1. SrTl₃, (111) surface slab, ≈8 Å thick, Sr → La substitution at the outermost Sr sites: PBEsol+SOC (remark: doubtful: the k-mesh, or the interpolation on it, may be too coarse) average DOS within approximately ±0.2 eV of the Fermi level 0.768 states/eV per atom